Computed values

r²SCAN-D4//PBE0-D3(BJ) run on gas-phase reaction ZrCl4(NH2Me) → ZrCl4 + MeNH2 (remark: not checked against measurements) finished: enthalpy of bond dissociation at 298 K = 101.1 kJ/mol
HSE06 on r²SCAN+rVV10 geometries run on 90° head-to-tail DW on (011) in o-ZrO₂ (Pca2_1), a twin that exchanges b and c, by the operation (-a,c,b) (remark: not checked against measurements) finished: calculated energy gap (of a single domain, on the supercell's k-mesh) = 5.53 eV, calculated energy gap (with the walls, on the supercell's k-mesh) = 5.14 eV, VBM shift relative to a single domain = 0.10 eV, conduction band edge relative to a single domain's = -0.29 eV, size of the potential step across the wall = 0.37 eV
transition-state theory on HSE06-D3(BJ)//r²SCAN+rVV10 run on amorphous HfO₂ surface bearing 6.7 OH groups per nm², MoCl5 adsorbed on a full inhibitor layer of 3-hexyne (bound by hexyne + H* → C6H11*; 2.5 per nm²), less one molecule per cell,, 1.19 nm² cell, gas at 10 Pa (remark: not checked against measurements; one patch of a glass that a learned potential made; with estimated vibrations) finished: log10 θ_mol,eq (fractional, non-reactive) at 400 °C = 0.0
ωB97M-V//ωB97X-D3(BJ) run on CoH(CO)₃⁻ formation through loss of neutral CO in DEA to gaseous CoH(CO)₄ (remark: not checked against measurements; the double hybrid and the other functionals disagree) finished: thermochemical threshold E_th(0 K) = -0.22 eV
DD-PBE0 on HSE06 geometries run on zinc-blende GaAs (F-43m), interstitial C, charge +1, spin 1/2, about C2v symmetry, nucleus: As with 4 Ga at 2.36 to 2.48 Å, 3.53 Å from the atom with the most spin, mean of 2 alike (remark: the isotropic part lacks core polarization) finished: isotropic part of the ⁷⁵As hyperfine interaction = 38.4 MHz, ⁷⁵As anisotropic hyperfine constant b (A∥ = a + 2b) = 10.3 MHz
HSE06 on r²SCAN+rVV10 geometries run on polar o-phase of HfO₂ (space group Pca2_1) doped with Mo at 6.25% of cation sites and charge-balanced by vacancies on 3.12% of cation sites, stress-free, one quasi-random Hf29Mo2O64 cell, lowest unconstrained path found for polarization reversal in 32 formula units (remark: the saddle is unconfirmed) finished: calculated energy gap (at the transition state) = 3.48 eV
r²SCAN+rVV10 run on clean (0001) surface of cobalt, P atom (in PH2; bonded to 2 H, and to 3 Co of the surface) of reacted PH3 (split into PH2 (on Co) and H (on Co)), coverage 1.19 per nm² (remark: other products may be lower) finished: smallest bond length d(P–H) = 1.41 Å, longest P–H bond length = 1.60 Å, length of the shortest bond from phosphorus to surface cobalt = 2.15 Å, maximum bond length r_max(P–Co_surf) = 2.18 Å, vertical offset Δz from the highest non-H atom of the pre-adsorption surface = 1.7 Å
DD-r²SCAN run on hexagonal GeO₂, Hᵢ–Hᵢ complex, in its lowest form at each charge (remark: not checked against measurements) finished: V_rel (q = 0) = 17.2 Å^3, slope of the defect formation energy versus biaxial strain in the (001) plane (tensile positive) for charge state 0 = -73 meV/%, rate of change of the formation energy with uniaxial-stress tensile strain along [100], q = 0, lowest value over orientations = -31 meV/%, dE_f/dε for uniaxial stress ∥ [100] (ε > 0 in tension, q = 0, max. over orientations) = -18 meV/%
PBE0-D3(BJ)//ωB97X-D3(BJ) run on gaseous Co(C2H4)2⁻, triplet, anion of: bis(ethylene)cobalt (remark: the singlet is spin-contaminated, so the true gap is probably about twice this) finished: electronic energy of the singlet state with respect to the triplet state = 0.32 eV
LAK on r²SCAN geometries run on InP (F-43m) at a substitutional Te doping level of 3.1×10²⁰ cm⁻³ (P-site dopant fraction x = 1.56%), periodic array of neutral dopants, at the undoped r2SCAN+rVV10 lattice, no spin-orbit coupling (remark: not checked against measurements) finished: penetration of the Fermi level into the rigid conduction band of the undoped host filled with as many electrons = 0.729 eV, DOS at the Fermi level in the rigid-band approximation (undoped host, same electron density) = 2.4e+21 per eV per cm³
optB88-vdW on rev-vdW-DF2 geometries run on bare Ta(110), ordered monolayer of the thiol C2H6S (R-SH → RS* + ½ H2, R = ethyl), 4.35 molecules per nm², 1 per cell (remark: not checked against measurements) finished: SAM formation energy per molecule vs the unfunctionalized surface and gas-phase precursor (negative if exothermic) = -2.84 eV
PBEsol on HSE06 geometries run on sapphire (Al₂O₃), P_Al defect, charge -3, spin 1/2, about C1 symmetry, nucleus: Al with 6 O at 1.83 to 1.98 Å, 4.49 Å from the atom with the most spin (remark: this charge is never the stable one) finished: ²⁷Al C_Q = -2.74 MHz, Voronoi spin population of the atom = 0.006 electrons
r²SCAN ΔSCF on r²SCAN+rVV10 geometries run on pristine RuAl (110) facet, surface Al atom (bonded to 6 Ru and 4 Al, and to Mg of the adsorbate; 0.1 Å below the adsorbate-free surface's top heavy atom) beside reacted MgCp2 (split into C5H5Mg (on Al and Ru) and C5H5 (on Ru)), coverage 1.00 per nm² (remark: its lab check passed, but had no case like this; other products may be lower) finished: ΔE_B(Al 2p3/2) relative to the substrate line = 0.05 eV, initial-state part of BE(Al 2p3/2) − BE(substrate Al 2p3/2) = 0.24 eV, Al 2p3/2 final-state shift vs. the substrate line = -0.19 eV
self-consistent HSE06 on r²SCAN+rVV10 geometries run on a shorted capacitor of polar (Pca21) ZrO2 (001) between W-ended WN(0001) electrodes, 8 cation planes thick, NiAs-type WN strained to fit the film, abrupt single-domain model, polarization counted from cubic fluorite (remark: not checked against measurements; the electrode is strained by up to 6.8%; a hybrid is unreliable in the metal) finished: out-of-plane E-field in the film (negative if depolarizing) = 0.0 MV/cm
PBEsol run on Ge(100)-(2×1) with coadsorbed OH and H (one pair per dimer, all OH along one edge of the dimer row), band of the torsion of OH bonded to Ge (the higher in wavenumber of 2 such; one mode per cell) at the reacting site after the step O-H* + SiMe3(NMe2) → O-SiMe3* + HNMe2, 1.3 nm² cell (remark: not checked against measurements; the product may have lower forms; rough, from few k-points) finished: infrared band strength per cell, summed over the two in-plane axes = 71 km/mol
optB88-vdW//rev-vdW-DF2 run on reaction Ru(chd)(CO)3(g) → Ru(s) + C6H6(g) + 3 CO(g) + H2(g), chd: 1,3-cyclohexadiene (remark: this method missed its lab check, putting depositions too far uphill) finished: reaction energy (electronic) = 2.48 eV, reaction free energy ΔG(T = 200 °C, p_i = 1 bar for each gas) = -0.57 eV, reaction free energy ΔG(T = 300 °C, p_i = 1 bar for each gas) = -1.12 eV, reaction free energy ΔG(T = 400 °C, p_i = 1 bar for each gas) = -1.66 eV
RPBE//r²SCAN+rVV10 run on amorphous InGaZnO₄ with 6.9 OH groups per square nanometer, reaction O-H* + Si(OEt)4 → O-Si(OEt)3* + EtOH (first ligand exchange), 1.16 nm² cell (remark: not checked against measurements; a more strongly bound state lies off this path; one patch of a glass that a learned potential made) finished: reactant adsorption energy (negative if bound) = 0.28 eV
r²SCAN+rVV10 run on free-standing Hf₀.₅Zr₀.₅O₂ slab (parent phase: antipolar orthorhombic Pbca, orientation: (010), cation layers: 6), indexed on a 10.0 × 5.2 × 5.1 Å cell, Hf and Zr in alternate planes, at +1.5% biaxial strain, bare (remark: not checked against measurements) finished: ⟨M–O⟩ bond length of 2-coordinated O at the higher-vacuum-level termination = 1.96 Å, mean Bader charge q_B of oxygen with 2 cation neighbours at the face where the vacuum level is higher = -1.21 e, ⟨M–O⟩ bond length of 3-coordinated O at the higher-vacuum-level termination = 2.10 Å, mean Bader charge q_B of oxygen with 3 cation neighbours at the face where the vacuum level is higher = -1.33 e, ⟨M–O⟩ bond length of 4-coordinated O at the higher-vacuum-level termination = 2.28 Å, mean Bader charge q_B of oxygen with 4 cation neighbours at the face where the vacuum level is higher = -1.38 e
r²SCAN ΔSCF run on alpha-SnO, V_O–V_O complex, charge +2, atom: O with 4 Sn at 2.15 to 2.43 Å, 2.4 Å from the defect (remark: such values missed their lab check) finished: binding-energy shift of the O 1s photoemission peak from its position in the defect-free material = 0.26 eV, initial-state component of the oxygen 1s XPS chemical shift, referenced to the defect-free host = 0.44 eV, screening contribution to the O 1s binding-energy shift with respect to the pristine crystal = -0.18 eV
scalar-relativistic MP2 run on Zr + Xe system (two neutral atoms in free space), lowest electronic state found, classical scattering by the repulsive part of the potential, by centre-of-mass energy (remark: not checked against measurements) finished: diffusion cross section at 100 eV = 5.96 Å², diffusion cross section at 300 eV = 3.64 Å², diffusion cross section at 1000 eV = 1.93 Å², diffusion cross section at 3000 eV = 1.03 Å²
transition-state theory on rev-vdW-DF2//r²SCAN+rVV10 run on clean C54-TiSi₂(001), tetrakis(dimethylamido)hafnium adsorbed on a full inhibitor layer of aniline (bound by aniline → C6H6N* + H*; 4.5 per nm²), 1.57 nm² cell, gas at 10 Pa (remark: not checked against measurements; the slab has a lower form; with estimated vibrations) finished: log10 θ_mol,eq (fractional, non-reactive) at 250 °C = -10.9
harmonic transition-state theory on r²SCAN+rVV10//rev-vdW-DF2 run on dissociation of adsorbed H₂ into 2 H adatoms on Mo(110) with CO preadsorbed at 12.5 nm⁻², 1.12 nm² cell (remark: the same calculation in rev-vdW-DF2 missed its lab check on clean surfaces' barriers) finished: log10(k_f/s⁻¹) at 200 °C = 3.5, log10(k_f/s⁻¹) at 300 °C = 4.5, log10(k_f/s⁻¹) at 400 °C = 5.2, common logarithm of the rate constant of the back reaction in s⁻¹ per site, at 300 °C and unit coverages = 4.6, log₁₀ of the reaction probability per gas-surface collision at 300 °C, without blocking by the layer = -7.1
LDA run on wz-ZnO alloyed with S at an anion fraction of 4.17%, stress-free, Zn48O46S2 cell (remark: not checked against measurements) finished: longitudinal bulk acoustic wave velocity along the c axis, open circuit = 6.55 km s⁻¹
RPBE//rev-vdW-DF2 run on HCO(ads) on Al₃Ti(110) with Al termination (remark: the same calculation in rev-vdW-DF2 missed its lab check) finished: formation energy w.r.t. CH₄(g) + H₂O(g) + H₂(g) = 2.07 eV
transition-state theory with Eckart tunneling on r²SCAN-D4//ωB97X-D3(BJ) run on vapor-phase conversion of RhCl(CO) into Rh(SiH₂Cl)Cl₂(CO) via SiH₂Cl₂ oxidative addition (remark: the same calculation in ωB97M-V missed its lab check on rates; a lower saddle may exist; needs a change of spin, so may be far slower; overstated, as the saddle lies below the reactants; may be far slower at low pressure) finished: log10 k_HPL (singlet pathway, T = 100 °C, k in cm³/molecule/s) = -10.2, log10 k_HPL (singlet pathway, T = 200 °C, k in cm³/molecule/s) = -11.0, log10 k_HPL (singlet pathway, T = 300 °C, k in cm³/molecule/s) = -11.6, log10 k_HPL (singlet pathway, T = 400 °C, k in cm³/molecule/s) = -12.0
B2GP-PLYP-D3(BJ)//ωB97X-D3(BJ) run on gaseous NbF2Cl, name: chlorodifluoroniobium (remark: the singlet is spin-contaminated, so the true gap may differ much) finished: electronic energy of the singlet state with respect to the triplet state = 0.21 eV
r2SCAN run on intermetallic CuAl (C2/m), V_Al defect, cell with β = 125° (remark: not checked against measurements; its lowest form is Cu vacancy plus Cu on Al's site) finished: a-axis migration volume = 4.9 Å^3, harmonic transition state theory (hTST) attempt frequency for jumps along a = 7.6 THz, modulus of the transition state's imaginary vibrational frequency for the jump along the a axis = 3.6 THz
r2SCAN run on V_O near the a-HfO₂/a-In₂O₃ interface, 0.5 Å into the amorphous In2O3 from interface 2, total charge +1, reaction: H in the O vacancy → the vacancy + H on a nearby anion (remark: one path at one site in one model; not checked against measurements) finished: E_a (forward) = 1.00 eV
ωB97X-D3(BJ) run on the product complex of the gas-phase silylation Pt(CH2CHCH2)2 + SiH4 → Pt(CH2CHCH2)(SiH3) + CH3CHCH2, singlet finished: ΔS(298 K, 1 bar) relative to separated reactants = -125.5 J/(mol K), carbon–silicon interatomic distance (shorter additional reactant–reactant bond) = 2.93 Å, Mayer BO (C-Si, shorter additional reactant–reactant bond) = 0.17, length of the longer additional bond between the reactants (C-Si) = 2.96 Å, MBO(C–Si) for the longer additional inter-reactant bond = 0.13, sum of Hirshfeld atomic charges Σq over the fragment from reactant 1 = 0.14 e
scalar-relativistic MP2 run on Ar + Ca system (two neutral atoms in free space), lowest electronic state found, relative to the separate atoms (remark: not checked against measurements) finished: E_int at R = 1.1 Å = 67.17 eV, E_int at R = 1.2 Å = 48.57 eV, E_int at R = 1.3 Å = 34.93 eV, E_int at R = 1.4 Å = 25.23 eV, E_int at R = 1.5 Å = 18.18 eV, E_int at R = 1.6 Å = 13.02 eV
r2SCAN run on amorphous mixed oxide of indium, gallium and zinc in the atomic proportions 1:4:1, Ga atom (bonded to 4 O; to 5 O without the defect; 3.82 Å from the defect) at an O vacancy (charge +2; the missing O was bonded to 3 Ga; nearest metals Ga at 1.8 Å, Ga at 2.1 Å, Ga at 2.3 Å, In at 2.8 Å and Ga at 3.3 Å) (remark: such values missed their lab check; a learned potential made the glass; includes a lasting rearrangement of the glass) finished: C_Q(⁷¹Ga) = -14.0 MHz, EFG asymmetry parameter η = 0.58
r²SCAN+rVV10 run on polar Pca2₁ Hf₀.₅Zr₀.₅O₂ containing Y on 6.25% of cation sites together with compensating O-site vacancies on 1.56% of O sites, (111) film at +1% biaxial strain, one quasi-random Hf15Zr15Y2O63 cell finished: calculated density = 7.927 g/cc, effective polar vibrational mode frequency = 292 cm-1